Computed values

1. PdTi7Ge4 in P-3m1: MACE-MPA-0 (machine-learned potential) volume 15.9 Å³/atom
2. CaCu₆Ga₂ in No. 123: WC density of states within about 0.2 eV of the Fermi level 0.361 states/eV per atom